Simulation summary

At the HSE06 hybrid DFT level, a nearest-neighbor B_C–v_C pair in zinc-blende SiC (in its lowest form at each charge) (remark: not checked against measurements) shows a lowest eigenvalue of the elastic dipole tensor in charge state +1, with the Fermi level at the VBM (positive for lattice expansion) of 3.2 eV, a P2 (principal elastic dipole components ordered P1 ≤ P2 ≤ P3, positive = expansive), q = +1, EF = E_VBM of 6.1 eV and a most positive principal value of the elastic dipole tensor for charge state +1, Fermi level pinned at the VBM (positive for an expansive defect) of 8.0 eV.

According to scalar-relativistic CCSD(T), a pair of neutral Fe and Pt atoms in vacuum (lowest electronic state found, classical scattering by the repulsive part of the potential, by centre-of-mass energy) (remark: not checked against measurements; less sure, as one determinant describes the pair poorly) has a cross section for momentum transfer at an energy of 100 eV of 4.18 Å².

According to r2SCAN on HSE06 geometries, a nearest-neighbor Sn_Si–C_i pair in Si (charge -1, spin 1/2, about Cs symmetry, nucleus: Si with 1 C at 1.79 Å and 3 Si at 2.32 to 2.41 Å, 3.1 Å from the atom with the most spin) (remark: probably depends on the cell's size) has a spin density integrated over the atom's Voronoi cell of 0.012 electrons.

At the transition-state theory on optB88-vdW//r2SCAN+rVV10 level, the reaction [C2H3O2]* + HfCp(OMe)3 → OMe* + [C2H3O2]Hf(C5H5)(OMe)2 (HfCp(OMe)3 = (cyclopentadienyl)trimethoxohafnium) at a full inhibitor layer of acetic acid (bound by AcOH + NH2* → C2H3O2* + NH3; 4.3 per nm²) on a-Si3N4 with an areal density of 4.3 per nm² for NH2 and 4.3 per nm² for NH (1.16 nm² cell, gas at 10 Pa) (remark: not checked against measurements; a higher saddle may lie on the way; from a constrained structure, not a true saddle; its edge-sharing tetrahedra may be unusually reactive; one patch of a glass that a learned potential made; the slab has a lower form; with estimated vibrations) shows a log10 k_fwd (k_fwd in s⁻¹, adsorbed reactant) at 250 °C of -0.9.